Computed values

* crystalline MoTa deposited on a-ZrO2, interfacial oxygen 2 nm⁻²: DFT-r2SCAN (remark: a learned potential made the glass; this method failed its lab check) effective work function 3.817 eV
* Pt3Bi deposited on a-Al2O3: DFT-r2SCAN (remark: a learned potential made the glass; this method failed a lab check: effective work function on HfO₂) effective work function 4.486 eV
* Fm-3m Cs2TeCl6 (100) on top of Fm-3m RbBr (100): r2SCAN+rVV10 work of separation 0.13 J/m², shortest distance across 3.51 Å, interface dipole -0.31 eV
* a-Ga0.9Sc0.1O1.5/4H-SiC insulator-semiconductor interface: r2SCAN with hybrid band edges (remark: a learned potential made the glass) hole barrier 2.534 eV